DFT results

Calculations on YFe2Al2B (P4/mmm, tetragonal) with r²SCAN yield a Weiss temperature of -104 K. With r²SCAN, we obtain for MoPdPt (Pmmm, orthorhombic) a main component Vzz of the EFG tensor at Pt of -4.74 ×10²¹ V/m² and an EFG asymmetry (Pt) of 0.51.